First-principles data

ordered Sn0.5Ge0.5 in F-43m, cubic was studied in AM05, where its E − E(P2) equals -78.88 meV per atom.
Within DFT (PBEsol), L10 NiPt in P4/mmm (remark: doubtful: it includes the strain energy of another functional's geometry) is found to have an E − E(P2) of -32.74 meV per atom.